Crystal & Symmetry & Theory & Remark & Bulk over shear modulus & Longitudinal sound speed [km/s] & Transverse sound speed [km/s] & Mean sound speed [km/s] & Debye temperature [K] & Minimum lattice thermal conductivity [W/(m K)] \\
\hline
orthorhombic YRhSn$_2$ & Cmcm & r2SCAN & metallic, and in good metals electrons carry most of the heat & 2.59 & 4.29 & 2.17 & 2.43 & 259 & 0.62 \\
tetragonal Li$_2$PbGeS$_4$ & I$\bar{4}$2m & r2SCAN & - & 2.09 & 4.02 & 2.17 & 2.43 & 262 & 0.61 \\
tetragonal CaNiIrSi$_2$ & I$\bar{4}$m2 & r2SCAN & metallic, and in good metals electrons carry most of the heat & 1.73 & 5.59 & 3.19 & 3.55 & 420 & 1.1 \\
orthorhombic Ba$_2$Zn$_3$Sn & Fmmm & r2SCAN & metallic, and in good metals electrons carry most of the heat & 1.78 & 3.38 & 1.91 & 2.13 & 204 & 0.41 \\
rhombohedral MgIn$_2$HfO$_6$ & R3 & r2SCAN & - & 2.25 & 6.05 & 3.20 & 3.57 & 464 & 1.3 \\
tetragonal La$_2$MgCoSb & P4/mmm & r²SCAN+rVV10 & metallic, and in good metals electrons carry most of the heat & 1.62 & 4.21 & 2.45 & 2.72 & 273 & 0.58 \\
Sc2CoNiGa4 & Amm2 & r2SCAN & metallic, and in good metals electrons carry most of the heat & 2.02 & 5.48 & 2.99 & 3.33 & 400 & 1.0 \\
orthorhombic CoPS (cobalt phosphosulfide) & Pbca & r2SCAN & - & 1.18 & 8.03 & 5.07 & 5.57 & 700 & 1.8 \\